Calculated properties

We ran PBEsol on the Mg-Pt-Zn-Ga compound MgPt2Zn2Ga2 (space group R-3m) (remark: without LO-TO splitting) and found that its top optical phonon is 282 cm-1.
When the Sc-Hf-Ir-Cu compound ScHfIrCu (space group F-43m) is calculated with PBEsol (remark: without LO-TO splitting), the top optical phonon is 239 cm-1.
When the scandium zirconium nitride Sc2ZrN3 (space group Immm) is calculated with PBEsol (remark: without LO-TO splitting), the top optical phonon is 556 cm-1.
We ran PBEsol on Mg2Au4CuSn (space group R-3m) (remark: without LO-TO splitting) and found that its top optical phonon is 241 cm-1.
When MgBeSe2 (space group Cm) is calculated with PET-MAD-S 1.6+D3(BJ) (machine-learned potential) (remark: without LO-TO splitting), the top optical phonon is 517 cm-1.
When the La-Pt-Au-Ga compound LaPtAuGa2 (space group P4/nmm) is calculated with PBEsol (remark: without LO-TO splitting), the top optical phonon is 227 cm-1.
When Au3AgSn2 (space group Cmcm) is calculated with PET-MAD-S 1.6 (machine-learned potential) (remark: without LO-TO splitting), the top optical phonon is 172 cm-1.
We ran PET-OMAD-S (machine-learned potential) on the hafnium nitride Hf3N (space group R-3c) (remark: without LO-TO splitting) and found that its top optical phonon is 559 cm-1.
We ran PET-OMAD-S (machine-learned potential) on the strontium lead telluride Sr3PbTe4 (space group P4/mmm) (remark: without LO-TO splitting) and found that its top optical phonon is 131 cm-1.
We ran PBEsol on the Sr-Hf-Ir-Al compound SrHfIr2Al (space group I-4m2) (remark: without LO-TO splitting) and found that its top optical phonon is 296 cm-1.
We ran PET-OMAD-S (machine-learned potential) on the barium gold bismuth antimonide BaAu2BiSb (space group P4/nmm) (remark: without LO-TO splitting) and found that its top optical phonon is 168 cm-1.
We ran Stillinger-Weber (force field) on the cadmium mercury zinc selenide CdHgZn3Se5 (space group Imm2) (remark: without LO-TO splitting) and found that its top optical phonon is 322 cm-1.
When the Mg-Ir-Ag compound Mg3Ir2Ag (space group P4/mmm) is calculated with PBEsol (remark: without LO-TO splitting), the top optical phonon is 360 cm-1.
When CdZn2Se2Te (space group P3m1) is calculated with PET-OMAD-S+D3(BJ) (machine-learned potential) (remark: without LO-TO splitting), the top optical phonon is 235 cm-1.
We ran EAM (force field) on the Co-Ni-Cu compound Co2NiCu (space group R3m) (remark: without LO-TO splitting) and found that its top optical phonon is 311 cm-1.
When Ta4VMn5 (space group P4/mmm) is calculated with PBEsol (remark: without LO-TO splitting), the top optical phonon is 342 cm-1.
When the Ni-Cu compound Ni4Cu3 (space group I4/mmm) is calculated with PBEsol (remark: without LO-TO splitting), the top optical phonon is 291 cm-1.
When the yttrium gallium antimonide Y6GaSb2 (space group P-62m) is calculated with PBEsol (remark: without LO-TO splitting), the top optical phonon is 188 cm-1.
When the cobalt nickel arsenide CoNiAs (space group Pnma) is calculated with PBEsol (remark: without LO-TO splitting), the top optical phonon is 364 cm-1.
When the Mg-Y-Au compound Mg3Y2Au4 (space group P-3m1) is calculated with PBEsol (remark: without LO-TO splitting), the top optical phonon is 248 cm-1.
When Sr2Sc2Bi2S (space group I4/mmm) is calculated with PET-MAD-S 1.6 (machine-learned potential) (remark: without LO-TO splitting), the top optical phonon is 446 cm-1.
We ran PBEsol on the Ni-In compound Ni3In4 (space group C2/m) (remark: without LO-TO splitting) and found that its top optical phonon is 230 cm-1.
When the barium yttrium sulfide Ba2YS3 (space group P-3m1) is calculated with PET-OMAD-S (machine-learned potential) (remark: without LO-TO splitting), the top optical phonon is 256 cm-1.
When the zirconium manganese germanide ZrMnGe2 (space group P4/nmm) is calculated with PBEsol (remark: without LO-TO splitting), the top optical phonon is 299 cm-1.
We ran SevenNet-l3i5 (machine-learned potential) on Pb7S5Se2 (space group P-1) (remark: without LO-TO splitting) and found that its top optical phonon is 208 cm-1.
When the Nb-Rh compound NbRh5 (space group Cmmm) is calculated with PBEsol (remark: without LO-TO splitting), the top optical phonon is 253 cm-1.
We ran PET-OMAD-S (machine-learned potential) on the V-Mo compound VMo2 (space group P21/m) (remark: without LO-TO splitting) and found that its top optical phonon is 274 cm-1.
When the Ba-Mg-Pt-Au compound BaMg2PtAu (space group I4mm) is calculated with PET-MAD-S 1.6 (machine-learned potential) (remark: without LO-TO splitting), the top optical phonon is 267 cm-1.
When the In-Au-Sn-Bi compound InAu2SnBi (space group C2/m) is calculated with MACE-MPA-0 (machine-learned potential) (remark: without LO-TO splitting), the top optical phonon is 139 cm-1.
We ran SevenNet-0 (machine-learned potential) on the Ta-V-Mo compound Ta5VMo4 (space group P4/mmm) (remark: without LO-TO splitting) and found that its top optical phonon is 186 cm-1.
When Ag2GeHgSSe3 (space group Cm) is calculated with PET-MAD-S 1.6+D3(BJ) (machine-learned potential) (remark: without LO-TO splitting), the top optical phonon is 350 cm-1.
When the Pt-Cu-Al compound PtCuAl (space group F-43m) is calculated with PBEsol (remark: without LO-TO splitting), the top optical phonon is 273 cm-1.